DFT results

At the r²SCAN+D4 level, AlBi3Se6 in R3m (remark: doubtful: it includes the strain energy of another functional's geometry) shows a ΔH_f of -0.5 eV per atom.